DFT results

the reaction Mo((CH3)3CN)2Cl2* → Mo((CH3)3CN)Cl2* + (CH3)3CN* on Mo(110) precovered with 11.4 O per nm², 1.75 nm² cell / r2SCAN+rVV10//rev-vdW-DF2 (remark: the same calculation in rev-vdW-DF2 missed its lab check on clean surfaces' barriers; the layer has a lower arrangement that the search missed; the layer rearranges into a higher form than its reference, and a lower one may exist) / energy of the activated complex relative to the reactant in the gas phase -1.59 eV